Calculated properties

crystal & symmetry & case & theory & remark & result \\
\hline
ordered Sn0.125Ge0.125Si0.75 & Amm2 & In on the Ge site, 1 in every 4 substituted & DFT-LDA & doubtful & substitution energy 0.82 eV \\
Pd2Au4In3 & - & (001) film, about 8 Å thick (on the ordered crystal's own axes), with Ga for the outermost In & BEEF-vdW & - & density of states within about 0.2 eV of the Fermi level 0.321 states/eV per atom \\
Mg2CdSe2Te & Cmc21 & (100) face, t_film = 19.6 Å & HLE16 & - & electron affinity 4.10 eV \\
Cu4MnTe4 & I-42m & (001) face, t_film = 5.9 Å & DFT (PBEsol) & - & surface energy 0.59 J/m2 \\
Ga2NP & - & (110) film, about 9 Å thick (on the ordered crystal's own axes), with As for the outermost P & sX-LDA & - & calculated smallest direct gap 2.036 eV \\
La2Ag4ZnAl3 & C222 & neutral La antisite on the Al site (5-fold site), 30-atom host supercell & DFT (PBEsol) & - & mean outward shift of the defect site's first shell of neighbours 0.316 Å; largest shift of a host atom 0.389 Å \\
RhCo & I41/amd & (100) face, t_film = 7.2 Å & DFT (PBEsol) & - & work function 4.96 eV \\
Li2AgBiCl6 & R3 & neutral Cl vacancy defect (site 1 of 2), 30-atom host supercell & vdW-DF-cx & - & net spin moment of the cell 1 μB; largest spin moment on one atom 0.722 μB \\
Ge3N4 & I41/amd & Cu on the Ge site (4-fold site), 1 in every 12 substituted & PET-OMat-S (machine-learned potential) & - & substitution energy 3.92 eV \\
HfTiMoNi & P4mm & (110) face, t_film = 6.7 Å & HISS+SOC & - & calculated band gap 0.00 eV \\
BaDy2NiO5 & Immm & (100) face, t_film = 3.7 Å & DFT (PBEsol) & - & net moment 1.33 μB/atom \\
pyroxene-type BiGaO3 & - & (001) face, t_film = 14.9 Å & vdW-DF & doubtful: it includes the strain energy of another functional's geometry & surface energy 1.32 J/m2 \\
filled skutterudite YFe4P12 & - & Se on the P site, Se doping level: 8.33% & HSE06 hybrid DFT & doubtful: the average over energy may be far from the value at the Fermi level itself, and can even change the other way & density of states within about 0.4 eV of the Fermi level 0.043 states/eV per atom \\
BaCa2Mg2Sn2 & R-3m & Zn substituting for Mg, 1 in 8 & r2SCAN+rVV10+SOC & doubtful: it includes the strain energy of another functional's geometry & substitution energy 0.04 eV \\
Fe3Ga2SiGe3 & Cmcm & - & HSE06 hybrid DFT & - & calculated band gap 0.00 eV \\
Y3Sc4AlN8 & P2 & neutral N vacancy defect (next to 1 Al, 2 Sc and 3 Y), 32-atom host supercell & HSE06 hybrid DFT & - & calculated widest gap near the Fermi level 0.488 eV; calculated gap between filled and empty levels 0.000 eV \\